hexagonal Bi2Ge2Te5 [P-3m1, trigonal] was studied in r²SCAN+rVV10, where its nearest neighbours (Ge–Te) equals 2.82 Å and its nearest neighbours (Bi–Te) equals 3.05 Å.